{"compound": "orthorhombic Pd3Ni3Sn2", "space_group": "Pmmm", "system": "Ni(Pd)^0 (next to 4 Ni, 4 Pd and 4 Sn), 32-atom supercell, referenced to the pure elements", "method": "SevenNet-0 (machine-learned potential)", "defect formation enthalpy ΔH_f [eV]": 0.49}
{"compound": "tetragonal Pt5SiBi", "space_group": "P4/mmm", "method": "rMS-RPBEl", "remark": "doubtful: the average over energy may be far from the value at the Fermi level itself, and can even change the other way", "density of electronic states g(E) within roughly 0.4 eV on either side of the Fermi level [states/eV per atom]": 0.445}
{"compound": "orthorhombic V12MnAl3", "space_group": "Pmmm", "system": "v(V)^0 (site 1 of 5), 32-atom supercell, referenced to the pure elements", "method": "PET-OMAD-S (machine-learned potential)", "defect formation enthalpy ΔH_f [eV]": 2.83}
{"compound": "orthorhombic Nb5Co", "space_group": "Cmmm", "method": "MACE-MPA-0 (machine-learned potential)", "lowest zone-center optical phonon frequency (negative if imaginary) [cm-1]": 103.4}
{"compound": "rhombohedral Al2B4N5As", "space_group": "R3", "system": "V(N)^0 (site 2 of 3), 48-atom supercell, referenced to the pure elements", "method": "HSE06", "defect formation enthalpy ΔH_f [eV]": 5.00}
{"compound": "trigonal Pb2CdTe3(10-10)", "space_group": "P-3m1", "system": "film thickness 11.6 Å", "method": "N12-SX", "computed minimum vertical band gap [eV]": 1.283}
{"compound": "monoclinic MgZn3La4Sn4", "space_group": "C2/m", "method": "r²SCAN", "theoretical density [g cm⁻³]": 6.393, "mean nearest-neighbour distance [Å]": 3.086, "a-axis lattice constant [Å]": 6.389, "lattice parameter b [Å]": 15.92, "c-axis lattice parameter [Å]": 6.388, "angle between the a and c axes of the conventional cell [degrees]": 90.47}
{"compound": "orthorhombic NiCu2O4", "space_group": "Fddd", "method": "HISS", "maximum local spin moment [μ_B]": 2.089}
{"compound": "monoclinic In5GaP4Sb2", "space_group": "Cm", "system": "Sb(i)^0, 36-atom simulation cell", "method": "r²SCAN", "greatest distance moved by any host atom [Å]": 1.494}
{"compound": "monoclinic Bi4TeSe5", "space_group": "Cm", "method": "r²SCAN+rVV10", "remark": "doubtful: it includes the strain energy of another functional's geometry", "enthalpy of mixing ΔH_mix from the R3m end members Bi2Te3 and Bi2Se3 [meV per atom]": -0.018}
{"compound": "tetragonal La2Pd3AuSb4", "space_group": "P-4m2", "method": "r²SCAN", "density of electronic states g(E) within roughly 0.4 eV on either side of the Fermi level [states/eV per atom]": 0.363}
{"compound": "orthorhombic Pt2GeSi", "space_group": "Pmc21", "method": "PBEsol", "V/N [Å^3/atom]": 15.5}
{"compound": "hexagonal ScNi6P4", "space_group": "P-6m2", "system": "Sc(Ni)^0 (4-fold site), 33-atom simulation cell", "method": "TASK", "density of electronic states g(E) within roughly 0.4 eV on either side of the Fermi level [states/eV per atom]": 0.457}
{"compound": "La3Y2", "system": "(10-11) film, about 9 Å thick ({733} on the underlying cubic axes)", "method": "PBEsol", "computed energy gap [eV]": 0.00}
{"compound": "trigonal AlAsSiS", "space_group": "P3m1", "system": "freestanding sheet, 3 layers thick", "method": "HSEsol", "computed energy gap [eV]": 0.92}
{"compound": "La2GeI2", "system": "sheet", "method": "r²SCAN", "ionization potential (IP) [eV]": 5.07}
{"compound": "monoclinic AgIn2Te3I(010)", "space_group": "Cm", "system": "film thickness 4.4 Å", "method": "PBEsol", "specific surface energy [J/m^2]": 0.26}
{"compound": "tetragonal RhNi4(001)", "space_group": "I4/mmm", "system": "film thickness 8.7 Å", "method": "r²SCAN", "work function Φ [eV]": 4.86}
{"compound": "LiYS2", "space_group": "I41/amd", "system": "(001) surface, 11.0 Å film", "method": "HISS", "ionization potential (IP) [eV]": 5.78}
{"compound": "rhombohedral MnNiSTe", "space_group": "R3m", "system": "freestanding sheet, 3 layers thick", "method": "r²SCAN+rVV10", "remark": "doubtful", "mean nearest-neighbour distance [Å]": 2.327, "out-of-plane distance between the outermost atoms [Å]": 15.71, "average interlayer distance d [Å]": 6.233}
{"compound": "Ca4PBr5", "space_group": "C2/m", "system": "(010) surface, 8.3 Å film", "method": "PBEsol", "computed minimum vertical band gap [eV]": 1.834}
{"compound": "orthorhombic ScAgZrS4", "space_group": "Imma", "method": "PET-OMat-S (machine-learned potential)", "incompressibility [GPa]": 68}
{"compound": "monoclinic Sr2Sc2O5(110)", "space_group": "C2/m", "system": "film thickness 7.7 Å", "method": "HISS", "computed minimum vertical band gap [eV]": 4.553}
{"compound": "tetragonal Ca6SnSiO2", "space_group": "I4/mmm", "method": "r²SCAN", "theoretical density [g cm⁻³]": 3.208, "mean nearest-neighbour distance [Å]": 2.582, "a-axis lattice constant [Å]": 6.743, "c-axis lattice parameter [Å]": 9.545, "mean Si–neighbor distance (12 nearest neighbors) [Å]": 3.373, "mean Sn–neighbor distance (12 nearest neighbors) [Å]": 3.373}